First-principles data

Within r2SCAN, Fe2Ru3CoAl6 (space group Amm2) is found to have a mean distance from Ru to its 8 nearest neighbours of 2.555 Å. Within HSEsol, the (010) surface plane of NaAlSe2 (space group C2/c) (13.2 Å film) is found to have an electron affinity of 2.94 eV. The (110) surface of MgHgTe2 (space group I-42d) (9.1 Å film) was studied in HISS (remark: doubtful: it includes the strain energy of another functional's geometry), where its surface energy equals 0.26 J/m². InGa4As2Sb3 (space group I-4m2) was studied in MACE-MPA-0 (machine-learned potential), where its shear modulus (Hill average) equals 24.06 GPa, its Young's modulus (Hill average) equals 61.92 GPa, its elastic constant C11 equals 84.42 GPa, its elastic constant C12 equals 18.77 GPa, its elastic constant C13 equals 39.38 GPa and its elastic constant C33 equals 71.97 GPa. A neutral H interstitial (H_i) in Mg3GaSn4 (space group Pmmm) (32-atom cell, from the pure elements) was studied in MACE-MPA-0 (machine-learned potential), where its formation energy equals 0.40 eV. The (010) surface plane of Ga3Al2As3Sb2 (space group Cm) (4.1 Å film) was studied in r²SCAN+rVV10, where its surface energy equals 0.65 J/m². Within PBEsol, the (110) surface plane of CaIn2SnBi2 (space group Pmc2_1) (12.7 Å film) is found to have a calculated band gap of 0.00 eV. The (0001) surface of Pt3In (space group P63/mmc) (4.6 Å film) was studied in PBEsol, where its density of states within about 0.2 eV of the Fermi level equals 1.053 states/eV per atom.